Compound & System & Theory & Remark & Result \\
\hline
PH$_{3}$ on clean Re(0001) & associative (non-dissociative) adsorption at 0.95 nm⁻² & rev-vdW-DF2 & at best metastable, as a reacted form is lower in r2SCAN+rVV10 & shortest P_ads–Re_surf bond distance 2.41 Å \\
aqueous complexation reaction [Hf(C$_{5}$H$_{7}$O$_{2}$)(OH)(H$_{2}$O)$_{4}$]2+ + C$_{5}$H$_{8}$O$_{2}$ = [Hf(C$_{5}$H$_{7}$O$_{2}$)$_{2}$(H$_{2}$O)$_{4}$]2+ + H$_{2}$O & ligand, in any protonation state: acetylacetonate & ωB97M-V/C-PCM//B3LYP-D4 with no outer waters & not checked against measurements, and ωB97M-V/SMD's mean absolute error on binding constants is 9.3 log units & log K$_{eq}$ at 25 °C 7.1 \\